First-principles data

At the GGA-PBEsol level, YSc2AlN4 (I4/mmm, no. 139) (+3% [100] uniaxial strain) shows an E_strained − E_unstrained of 8.676 meV per atom and a σ (uniaxial, tension positive) of 7.846 GPa.
At the MACE-MPA-0 (machine-learned potential) level, ZrSiC2 (P3m1, no. 156) (remark: without LO-TO splitting) shows a highest Γ-point phonon frequency of 650 cm⁻¹.
At the GGA-PBE level, Sc2Ge2O7 (C2/c, no. 15) shows an effective mass of electrons of 0.59 m₀.
At the r2SCAN+D4 level, Ga2BP3 (Imm2, no. 44) shows a V/N of 17 Å^3/atom.
According to GGA-PBEsol, Ce2RuAlO6 (P4/mmm, no. 123) has a cell length a of 5.396 Å, a unit cell dimension c of 3.818 Å, a calculated density of 7.532 g/cm³, an average nearest-neighbour interatomic distance of 2.030 Å, a shortest Ru–neighbor distance in the first coordination shell of 1.909 Å and a maximum first-shell bond length around ruthenium of 1.980 Å.
According to GGA-PBEsol, CaSrTa2O6 (P4/mmm, no. 123) has a bulk modulus B of 200 GPa.
According to PBE+U, Li3Mn6O13 (C2/m, no. 12) has a cell length a of 14.33 Å, a b-axis length of 3.826 Å, a unit cell dimension c of 9.141 Å and an angle β between the conventional lattice vectors a and c of 100.3 degrees.
According to SevenNet-l3i5+D3(BJ) (machine-learned potential), chalcopyrite CdSiAs2 (I-42d) has a V/N of 24 Å^3/atom.